Computed values

Mg2Zn2S3Se in Pm, +1.6% uniaxial strain along [010] by r2SCAN0 → calculated smallest direct gap 4.446 eV
Mn2Ge in P6_3/mmc, no. 194, biaxially strained by -1% in the (0001) plane by rev-vdW-DF2 → net magnetic moment 1.35 μB per atom
Zn2Cd4SeTe5 in P3m1, no. 156, biaxially strained by +1.5% in the (0001) plane by Stillinger-Weber (force field) → lowest optical phonon at the zone centre (negative if imaginary) 25.98 cm⁻¹
RbAlPH in P63mc, -3% biaxial strain in the (0001) plane by r²SCAN → calculated smallest direct gap 2.858 eV
wurtz-stannite MgCu2SiSe4, under +2.25% shear between [010] and [100] by r²SCAN → mean distance to the nearest neighbour 2.357 Å, shortest distance from Si to its first shell of neighbours 2.295 Å, longest distance from Si to its first shell of neighbours 2.302 Å
Ga3AlBP5 in Imm2, no. 44 by GGA-PBEsol → mean electron effective mass 0.40 electron masses
SrPtSi3 in I4mm, at 5 GPa by HSE → density of states within about 0.2 eV of the Fermi level 0.249 states/eV per atom
Ti2TaNbC4 in P2/m by GGA-PBEsol → formation energy -0.84 eV per atom
Fe in Fm-3m, at 7.5 GPa by GGA-PBEsol (remark: doubtful) → density of states within about 0.2 eV of the Fermi level 1.547 states/eV per atom, mean Fermi velocity 3.879 10⁵ m/s, shear modulus (Hill average) 208.7 GPa, Young's modulus (Hill average) 523.4 GPa, elastic constant C11 518.5 GPa, elastic constant C12 272.5 GPa [measured: Fe (Im-3m) at ambient pressure: Young's modulus 210 GPa (welded); Fe (α, Im-3m) at ambient pressure: shear modulus 82 GPa (293 K)]
GaAlNP in R3m, no. 160 by r²SCAN → volume 15.5 Å³ per atom
MoCo in P4/mmm, no. 123, biaxially strained by -1% in the (001) plane by BEEF-vdW → lowest optical phonon at the zone centre (negative if imaginary) 174.9 cm⁻¹
Sc2MnNbO7 in Cm, no. 8 by PBEsol+SOC → largest spin moment on one atom 3.454 μB, largest orbital moment on one atom, in size 0.017 μB
MgScInZn in Pmmm by AM05 → volume 19.6 Å³ per atom
Mg2Y in I4/mmm, no. 139 by SCAN+rVV10 → density of states within about 0.2 eV of the Fermi level 0.813 states/eV per atom, mean Fermi velocity 4.685 10⁵ m/s
1T-VS2 in P-3m1, no. 164 by DFT-LDA → density of states within about 0.4 eV of the Fermi level 0.704 states/eV per atom, largest spin moment on one atom 0.001 μB, spin polarisation near the Fermi level 5.77 %
EuMn2As2 in P-3m1, no. 164 by SOGGA (remark: not the ground state) → volume 18.2 Å³ per atom